Task: estimate the ωB97M-V//ωB97X-D3(BJ) result for the gas-phase oxidative-addition pathway from Pt(CH3)2(CO)2 + SiH2Cl2 to Pt(SiH2Cl)(CH3)2Cl(CO)2 (remark: this method missed its lab check on activation energies; part of the path wasn't followed, so the barrier may be higher).
Answer: enthalpy barrier at 298 K with respect to the free reactants on the singlet potential energy surface 159.6 kJ/mol

Q: What does r2SCAN give for the S-Ni pair (S_{Si}–Ni_{i}) in silicon-I (in its lowest form at each charge)?
A: The relaxation volume for q = +2, EF at the VBM is 7.1 Å3, the relaxation volume of the defect with charge +2, electron chemical potential at the CBM is 1.4 Å3, the (dE_f/dε_∥)_min over orientations, (001) biaxial strain, tension positive, q = +2, EF = E_VBM is -67 meV/%, the biaxial strain coefficient of the defect formation energy ((001) plane, tensile positive), highest value over all orientations, charge state +2, Fermi energy at the valence-band edge is -34 meV/%, the dE_f/dε for uniaxial stress ∥ [110] (ε > 0 in tension, q = +2, EF = E_VBM, min. over orientations) is -58 meV/% and the formation energy change per unit tensile strain under [110] uniaxial stress, highest value over orientations, q = +2, EF at the valence band maximum is -6 meV/%.

Task: estimate the PBEsol on r2SCAN geometries result for Bi on the Ta site in Ta2C (tantalum hemicarbide) (P-3m1) (remark: not checked against measurements).
Answer: defect formation energy of dissolved Bi, chemical potentials fixed by bulk Bi and bulk Ta 5.02 eV

Task: estimate the r2SCAN result for VN (vanadium mononitride) (Fm-3m) (in shear on (111) along [11-2], other stresses relaxed) (remark: in r2SCAN the structure is unstable, or nearly so, even before it's strained).
Answer: E_strain at shear strain γ = 21% 164.0 meV atom⁻¹, E_strain at shear strain γ = 24.5% 217.4 meV atom⁻¹, E_strain at shear strain γ = 28% 278.9 meV atom⁻¹, E_strain at shear strain γ = 31.5% 347.5 meV atom⁻¹, E_strain at shear strain γ = 35% 422.5 meV atom⁻¹ and E_strain at shear strain γ = 38.5% 502.5 meV atom⁻¹

Task: estimate the r2SCAN result for an O atom (bonded to 3 In; 2.56 Å from the defect) at an O vacancy with one H 3.1 Å away (charge -1; as H on metal; the missing O was bonded to 3 In; the metals nearest to the vacant site are In at 1.5 Å, In at 2.1 Å, In at 2.4 Å, Zn at 2.4 Å and In at 3.6 Å) in amorphous indium zinc oxide with an atomic In:Zn ratio of 2:1 (remark: not checked against measurements; a learned potential made the glass; it may ionize in a larger cell; metals trap two of the electrons, and in HSE06 such forms are almost never as stable as charge +1; includes a lasting rearrangement of the glass; without the cell's charged background, about 0.2 eV higher per unit of positive charge; with the core hole its sign may differ).
Answer: initial-state chemical shift of the O 1s binding energy from its mean in the defect-free film -0.50 eV and initial-state ΔBE(O 1s) vs. the same atom without the defect -0.34 eV

Task: estimate the HSE06 + one-dimensional multiphonon theory result for the Al vacancy in zinc-blende aluminum arsenide (F-43m) (net spin 1 μB at charge -2 and 0 μB at charge -3) (remark: such values missed their lab check badly, and real capture can be far faster).
Answer: σn (direct multiphonon, 300 K, q = -2) 1.1e-20 cm², σn (direct multiphonon, 150 K, q = -2) 1.6e-22 cm², σn (direct multiphonon, 450 K, q = -2) 6.9e-20 cm², Cn (300 K, direct multiphonon capture, defect charge q = -2 before capture) 2.1e-13 cm³/s and apparent activation energy for thermally activated electron capture, from σn(T) near 300 K, capture at charge -2 0.13 eV

Task: estimate the PBEsol result for the band of the antisymmetric deformation of CH3 bonded to N (3 modes per cell) at the reacting site after the step SiMe3(NMe2) → SiMe3* + NMe2* on bare GaAs(110) surface (1.4 nm² cell) (remark: not checked against measurements; the product may have lower forms).
Answer: IR band intensity per simulation cell (electric field along the surface normal) 2.9 km/mol

Q: What does r2SCAN-D4//ωB97X-D3(BJ) give for the gas-phase ion-pair formation e⁻ + GaH(NMe2)2 → GaH(NMe2)⁻ + NMe2⁺ (rearranged) + e⁻ (remark: not checked against measurements)?
A: The Eth (thermochemical, 0 K) is 7.66 eV.

Task: estimate the RPBE on r2SCAN+rVV10 geometries result for a short-circuited metal-ferroelectric-metal capacitor with (001)-oriented Pca21 Hf0.5Zr0.5O2 and RuAl(110) electrodes (8 cation planes thick, ordered alloy, CsCl-type RuAl strained to fit the film, abrupt single-domain model, polarization counted from cubic fluorite, with 1/2 O removed and 1/2 N added for each outermost cation at its top interface, polarized toward the top interface) (remark: the same calculation in HSE06 missed its lab check).
Answer: EC − EF at the interface that the polarisation points away from 1.44 eV, conduction-band offset from the electrode Fermi level (P toward the interface) 1.48 eV, hole Schottky barrier height with polarization pointing away from the interface 2.72 eV and Φp (P pointing toward the interface) 2.67 eV

Task: estimate the HSE06 result for Y on the Zr site in HfZrO4 (HZO) (Pc) (polar orthorhombic phase, Hf and Zr in alternate (001) planes, charge +1, spin 1, about C1 symmetry, nucleus: O with 2 Zr at 2.07 to 2.15 Å and 1 Hf at 2.16 Å, 2.58 Å from the atom with the most spin) (remark: a lower, rearranged state exists).
Answer: ¹⁷O hyperfine coupling (Axx + Ayy + Azz)/3 -6.03 MHz, axial component of the ¹⁷O hyperfine tensor, (A∥ − A_iso)/2 -6.48 MHz, site spin magnetisation (Voronoi-cell integration) 0.084 electrons, s-orbital spin population in the atom's PAW sphere 0.002 electrons and PAW-sphere p spin population of the atom 0.076 electrons

Q: What does LAK on r2SCAN geometries give for an O atom (bonded to 3 In; 3.56 Å from the defect) at an O vacancy with one H 2.8 Å away (charge -1; as H on metal; the missing O was bonded to 4 In; the metals nearest to the vacant site are In at 1.8 Å, In at 2.1 Å, In at 2.1 Å, In at 2.6 Å and In at 3.7 Å) in In2O3 with an amorphous structure (remark: such values missed their lab check; a learned potential made the glass; it may ionize in a larger cell; metals trap two of the electrons, and in HSE06 such forms are almost never as stable as charge +1)?
A: The oxygen-17 quadrupolar coupling C_Q is 4.35 MHz.

Task: estimate the G0W0@ωB97X-D3(BJ)//ωB97X-D3(BJ) result for gaseous GeCl3(OSiH3) (name: trichloro(siloxy)germane).
Answer: ionization energy of occupied level 7, counted from the highest, degenerate levels grouped 15.5 eV, ionization energy of occupied level 8, counted from the highest, degenerate levels grouped 17.8 eV and ionization energy of occupied level 9, counted from the highest, degenerate levels grouped 19.6 eV